First-principles data

At the PET-MAD (a learned potential) level, oxygen on Ag(111) at +3.6% strain shows an adsorption energy of atomic oxygen at 1/4 monolayer coverage of -1.63 eV, an O adsorption energy (θ = 1/4 → 1/2 ML) of -0.469 eV, a ΔE_ads(O, 1/2 → 1 ML) of 0.889 eV and a ν_⊥(O) at 1/4 ML of 319 cm-1. According to PET-MAD (a learned potential), O/Mg(1 ML)/Mo(110) (ε = +6%) has an adsorption energy of atomic oxygen at 1/4 monolayer coverage of -5.39 eV, an O adsorption energy (θ = 1/4 → 1/2 ML) of -6.07 eV, a ΔE_ads(O, 1/2 → 1 ML) of -4.62 eV and a ν_⊥(O) at 1/4 ML of 226 cm-1.